Compound  Space group  Method  Result
KV5Te8  C2/m  r2SCAN+rVV10  states at the Fermi level 0.38 per eV per atom
Pd₅Ge  C2/m  r²SCAN  states at the Fermi level per eV per atom of its element (Pd 4d) 0.42; states at the Fermi level per eV per atom of its element (Ge 4s) 0.11; states at the Fermi level per eV per atom of its element (Ge 4p) 0.31
Ni5Pt6Ga  Cmmm  r²SCAN  states at the Fermi level per eV per atom of its element (Ni 3d) 1.21; states at the Fermi level per eV per atom of its element (Pt 5d) 0.51; states at the Fermi level per eV per atom of its element (Ga 4s) 0.082; states at the Fermi level per eV per atom of its element (Ga 4p) 0.17
Ca2MgN  R-3m  r²SCAN  resistivity times mean free path along worst axis 357 ×10⁻¹⁶ Ω m²
Hf₃Zr₂  Cmcm  r²SCAN  elastic constant (C44) 50.0 GPa; elastic constant (C55) 50.0 GPa; elastic constant (C66) 53.7 GPa
LiTlUTe₃  Cmcm  r2SCAN+rVV10  mean electron effective mass 5.10 electron masses
La₄GeP₂  Cmcm  r2SCAN+rVV10  log moment slope with log volume 1.30; hydrostatic bulk modulus 59.6 GPa
Na₃VP₃O₉N  P2₁3  r2SCAN+U  elastic constant (C11) 78.0 GPa; elastic constant (C12) 49.0 GPa; elastic constant (C44) 42.5 GPa